| compound | symmetry | case | functional | remark | result |
|---|---|---|---|---|---|
| ordered Mg0.5Cd0.5Te | P3m1 | Sb_Mg center, 1 of 9 replaced | PBEsol | doubtful | total spin magnetic moment of the cell 0.494 μ_B; highest spin moment of any atom 0.095 μ_B |
| (11-20) Pt2NiCuAl5 surface | P3m1 | d_slab = 4.0 Å | r²SCAN | doubtful: it includes the strain energy of another functional's geometry | surface energy γ 1.41 J m-2 |
| RuB2 | Pmmn | Co_Ru center, 1 of 16 replaced | PBEsol | - | a 2.849 Å; b lattice parameter 4.608 Å; c-axis length 4.009 Å; mean dopant–neighbour distance over the 8 closest atoms 2.114 Å; ΔV/V (per-atom volumes) -0.778 % |
| MgSn2ZnO4 | Cmmm | - | PBEsol | doubtful: the cell and its end members may not have kept one structure | energy of mixing ΔE_mix (reference states: Mg3ZnO4 and Sn3ZnO4, both in space group Cmmm) 178.4 meV per atom |